Computed values

As2 Cu1 U1 in P4/nmm / HSE06 hybrid DFT / D(E) averaged from about 0.2 eV below to about 0.2 eV above EF 0.278 states/eV per atom / spin polarization around the Fermi energy 38.67 % / largest atomic spin magnetic moment 2.017 μB
Mg2SbAs3 in Cmc21 / HSE06 hybrid DFT / calculated lowest direct band-gap energy E_dir 1.335 eV
chromium(II) diphosphate in P21/c / HSE06 hybrid DFT / calculated electronic band gap 3.9 eV
LiNbO3-type zinc metagermanate in R3c / TASK / calculated lowest direct band-gap energy E_dir 3.058 eV